Calculated properties

Formula	Space group	Case	Method	Remark	Result
NiV2Te2O10	P-1, no. 2	temp. 300 K	r2SCAN+U	-	cubic anharmonicity of the forces at classical thermal amplitudes as a percentage of the harmonic term 14; four-phonon scattering as a percentage of all scattering of heat-carrying phonons 5; Wigner coherence term as a percentage of total κL 8
copper trifluoride	R-3c, no. 167	temp. 600 K	r2SCAN meta-GGA	-	median MFP of heat-carrying phonons 11 nm; median vg (heat carriers) 3.2 km/s; κ-weighted median phonon relaxation time 3.3 ps
FeSc(AsO4)2	I-4m2, no. 119	temp. 600 K	r2SCAN+U	-	κL,a 2.1 W m-1 K-1; lattice thermal conductivity κl in the b direction 2.1 W m-1 K-1; LTC along the c-axis 2.3 W m-1 K-1
Sr3GaN3	P63/m, no. 176	-	r2SCAN meta-GGA	-	percentage change in lattice constant a for a volume change of 1% 0.36; percentage change in lattice constant c for a volume change of 1% 0.27
CsUO3F	P21/m, no. 11	temp. 300 K	r2SCAN meta-GGA	-	median MFP of heat-carrying phonons 5.5 nm; median vg (heat carriers) 1.8 km/s; κ-weighted median phonon relaxation time 3.9 ps
Rb3CrCl6	R-3c, no. 167	temp. 300 K	r2SCAN+U+rVV10	-	median MFP of heat-carrying phonons 16 nm; median vg (heat carriers) 1.6 km/s; κ-weighted median phonon relaxation time 9.2 ps
AuAl5S8	F-43m, no. 216	-	r2SCAN meta-GGA	signs depend on the cell's orientation	piezoelectric charge coefficient d14 -2.4 pC/N
La3AgSnS7	P63, no. 173	-	r2SCAN meta-GGA	-	percentage change in lattice constant a for a volume change of 1% 0.31; percentage change in lattice constant c for a volume change of 1% 0.38